When tetragonal YAgOTe in #129 is calculated with r2SCAN, the elastic tensor component C11 is 150 GPa, the elastic tensor component C12 is 53.3 GPa, the elastic tensor component C13 is 46.8 GPa, the elastic tensor component C33 is 109 GPa, the elastic tensor component C44 is 28.1 GPa and the elastic tensor component C66 is 50.2 GPa.
We ran r2SCAN+rVV10 on triclinic C₁₁H₁₂ClF₃N₂O₂RuS in #2 and found that its 2p orbital population per N atom (occupied states) is 3.7, its nitrogen 2p band centre (filled states only, valence band top at zero) is -4.53 eV, its 1s orbital population per H atom (occupied states) is 0.7, its hydrogen 1s band centre (filled states only, valence band top at zero) is -6.03 eV, its 4d orbital population per Ru atom (occupied states) is 6.6 and its ruthenium 4d band centre (filled states only, valence band top at zero) is -1.78 eV.
We ran r2SCAN+rVV10 on C12H12N4NiO4 in Fddd and found that its MFA critical temperature Tc is 58 K, its TCW is -58 K, its energy width of the spin-wave spectrum is 15 meV and its largest spin-wave velocity is 12 km s⁻¹.
We ran r2SCAN on tetragonal CaPd₂As₂ in #139 and found that its average Bader charge of Ca is 1.45 e, its average Bader charge of Pd is -0.34 e and its average Bader charge of As is -0.39 e.
We ran r2SCAN+U+rVV10 shifted to the HSE06 gap on rhombohedral MgNi₃F₈ in #166 and found that its refractive index in the long-wavelength limit is 1.52, its ε∞ is 2.30, its index of refraction n for 589 nm light is 1.53, its long-wavelength birefringence is 0.057, its birefringence at 589 nm is 0.060 and its Abbe coefficient is 74.
When SiH2Cl2 in Fdd2 is calculated with r2SCAN+rVV10, the n-type DOS effective mass is 1.2 m₀, the CB effective density of states at 300 K is 3.5e+19 cm⁻³, the energy offset of the second conduction band from the first is 0.07 eV, the hole effective mass is 1.7 m₀, the valence band DOS mass is 1.7 m₀ and the VB effective density of states at 300 K is 5.7e+19 cm⁻³.
When orthorhombic Y₂HfCo in #62 is calculated with r2SCAN, the EFG Vzz (Y) is -6.11 ×10²¹ V/m², the asymmetry parameter of the electric field gradient at Y is 0.53, the EFG Vzz (Hf) is -15.2 ×10²¹ V/m², the asymmetry parameter of the electric field gradient at Hf is 0.29, the Hf quadrupolar coupling magnitude is 1235 MHz and the maximum hafnium nuclear quadrupole resonance (NQR) frequency is 262 MHz.
When tetragonal Pt₅AuSi in #123 is calculated with r2SCAN, the L* value is 84, the color coordinate a* is -3, the CIELAB b* is 8 and the CIELAB chroma is 8.
We ran r2SCAN on hexagonal Sc₂MgB₆ in #191 and found that its minimum B–B interatomic distance is 1.78 Å, its minimum Sc–B interatomic distance is 2.51 Å and its minimum Mg–B interatomic distance is 2.52 Å.
We ran r2SCAN on monoclinic Ba₂Pt₆SnP in #12 and found that its free-carrier plasma frequency is 3.38 eV, its root mean square (RMS) electron velocity on the Fermi surface is 5.48 ×10⁵ m/s, its ρ0λ product is 25.4 ×10⁻¹⁶ Ω m², its smallest principal plasma frequency is 2.48 eV, its ωp,max is 3.80 eV and its electrical resistivity times electron mean free path (ρ·λ) for transport along the best axis is 20.3 ×10⁻¹⁶ Ω m².
When GdBe13 in Fm-3c is calculated with r2SCAN, the average Bader charge of Gd is 1.45 e and the average Bader charge of Be is -0.11 e.
We ran r2SCAN on orthorhombic CoPd₄Au in #47 and found that its real part of the dielectric function at 633 nm is -14 and its imaginary relative permittivity (2nk) at 633 nm is 21.
We ran r2SCAN+U on orthorhombic FrZnMnF₆ in #74 and found that its average volume per atom is 15.9 Å³ per atom.
When BaNi4O8 in R-3m is calculated with r2SCAN+U, the Néel temperature is 4.5 K, the MFA critical temperature Tc is 6.5 K, the TCW is -10 K and the energy width of the spin-wave spectrum is 2.1 meV.
We ran r2SCAN on rhombohedral Hf₂VCo₃ in #166 and found that its optical reflectivity R at 450 nm is 61 %, its optical reflectivity R at 550 nm is 60 %, its optical reflectivity R at 633 nm is 56 % and its optical reflectivity R at 650 nm is 57 %.
We ran r2SCAN on monoclinic Y₅CuW₈O₃₂ in #5 and found that its electron effective mass along [010] is 1.6 m₀ and its electron effective mass along a is 2.2 m₀.
We ran r2SCAN+rVV10 on cubic Cs₂TcI₆ in #225 and found that its energy above hull (E_hull) is 0.0 meV atom⁻¹, its energy of cohesion is 2.88 eV atom⁻¹, its crystallographic density Dx is 5.06 g/cc and its formation energy with SOC is -0.989 eV atom⁻¹.
When hexagonal Sc₃NiPd₂Ga₃ in #189 is calculated with r2SCAN, the EFG Vzz (Sc) is 1.17 ×10²¹ V/m², the asymmetry parameter of the electric field gradient at Sc is 0.19, the Sc quadrupolar coupling magnitude is 6.23 MHz, the maximum scandium nuclear quadrupole resonance (NQR) frequency is 1.33 MHz, the EFG Vzz (Ni) is 4.21 ×10²¹ V/m² and the asymmetry parameter of the electric field gradient at Ni is 0.00.
We ran r2SCAN on tetragonal YFeRuB₂ in #119 and found that its volume-specific absorption cross-section σ_abs/V of a small sphere in H₂O (400–700 nm) is 14 μm²/μm³ and its volume-specific absorption cross-section σ_abs/V of a small sphere in H₂O (700–1350 nm) is 6.8 μm²/μm³.
When hexagonal Ti₄InC₂Se in #187 is calculated with r2SCAN, the elastic tensor component C11 is 314 GPa, the elastic tensor component C12 is 73.5 GPa, the elastic tensor component C13 is 70.7 GPa, the elastic tensor component C33 is 289 GPa and the elastic tensor component C44 is 108 GPa.
When CaLa2PdPt2Sn3 in Amm2 is calculated with r2SCAN, the shear modulus of elasticity is 43.7 GPa, the Young's modulus is 113 GPa, the transverse contraction ratio is 0.29, the crystallographic density Dx is 9.26 g/cc, the bulk modulus of elasticity is 91.5 GPa and the universal anisotropy index A^U is 0.11.
When orthorhombic C₈H₄F₃NO₃ in #62 is calculated with r2SCAN+rVV10, the electron effective mass along [010] is 2.9 m₀, the electron effective mass along a is 5.6 m₀ and the electron effective mass along c is 5.7 m₀.
When monoclinic Rb₅AuO in #15 is calculated with r2SCAN, the total DOS at the Fermi energy calculated with SOC is 0.39 per eV per atom.
We ran r2SCAN on monoclinic MgAu₄Ge in #15 and found that its minimum Au–Ge interatomic distance is 2.63 Å and its minimum Mg–Au interatomic distance is 2.85 Å.